Calculated properties

the gas-phase reaction GeF2(OH)2 → GeF(OH)2 + F; PBE0-D3(BJ); Ge-F internuclear distance to the outgoing ligand in the undissociated reactant 1.711 Å; total WMBO to the leaving ligand 0.66; relaxed force constant of the dissociating bond 468 N/m; Σq_Bader over the atoms of the leaving ligand, reactant state -0.72 e; vertical electronic dissociation energy (unrelaxed fragments) 528 kJ/mol